Simulation summary

* YCuGa5 [P4/mmm]: r2SCAN+rVV10+SOC volume per atom 17.6 A^3/atom
* BaCaZn2Sn2 [P-3m1, trigonal]: PET-OMat-S (machine-learned potential) volume per atom 28.0 A^3/atom
* molybdenum diphosphide [C2/m, monoclinic], biaxially strained by +3% in the (001) plane: HSE06 volume per atom 14.9 A^3/atom
* YHfRuIr [I4/mmm, tetragonal]: r2SCAN+SOC volume per atom 18.4 A^3/atom
* BeCdHg2Te4 [P-42m, tetragonal]: PBEsol volume per atom 30.8 A^3/atom
* Hf2MnRh [P4/mmm, tetragonal], uniaxial strain ε = +0.8% along [110]: SevenNet-l3i5 (machine-learned potential) volume per atom 17.0 A^3/atom
* MgZnCuInS4 [I-4, tetragonal]: LDA volume per atom 20.4 A^3/atom
* HfPt2Se5Te [P3m1, trigonal], biaxially strained by -0.8% in the (0001) plane: vdW-DF3-opt2 volume per atom 23.0 A^3/atom